Calculated properties

Q: What does r²SCAN give for C-site F next to Si-site Sc in 4H-SiC (4H polytype, charge -1, C1 symmetry, atom: the defect's F, with 1 Si and 1 Sc as neighbours)?
A: The bond angle θ(Si-F-Sc) is 136 deg.

Q: What does r²SCAN give for Zn-site Si in ZnSe (in the q = +2 charge state)?
A: The off-center displacement of Si is 0.00 Å.